{"formula": "InBNAs", "sg": "P3m1, #156", "xc": "rev-vdW-DF2", "heat of formation [eV/atom]": 0.39}
{"formula": "LiCuIBr", "sg": "R3m, #160", "xc": "r²SCAN", "remark": "doubtful: it includes the strain energy of another functional's geometry", "heat of formation [eV/atom]": -0.96}
{"formula": "PtNi5Al2", "sg": "R-3m, #166", "xc": "PET-OMat-S (machine-learned potential)", "heat of formation [eV/atom]": -0.41}
{"formula": "LuFe2B2C", "sg": "I4/mmm, #139", "xc": "GGA-PBEsol", "heat of formation [eV/atom]": -0.40}